First-principles data

1. clean (11-20) surface of the 4H polytype of SiC, surface C atom (bonded to 3 Si, and to Ga of the adsorbate; level with the adsorbate-free surface's top heavy atom) beside reacted GaMe3 (split into C2H6Ga (on C) and CH3 (on Si)), coverage 0.93 per nm²: r2SCAN+rVV10 (remark: other products may be lower) shortest C–Si bond length 1.82 Å, largest bonded C–Si distance 1.90 Å, r(C_surf–Ga_ads) 2.01 Å